Simulation summary

| Crystal | Space group | Method | Isotropic aggregate VS [km/s] | θD from elastic constants [K] |
|---|---|---|---|---|
| ordered AlP0.25As0.5Sb0.25 | R3m, No. 160 | GGA-PBEsol | 3.218 | 370.9 |
| CdBeSSe | Pmn21 | GGA-PBEsol | 2.494 | 304.1 |
| Cd4Hg2Se4TeS | Cm, No. 8 | GGA-PBEsol | 1.500 | 164.4 |
| ZnAlInO4 (zinc aluminum indium oxide) | Imma, No. 74 | SevenNet-0 (machine-learned potential) | 3.406 | 502.4 |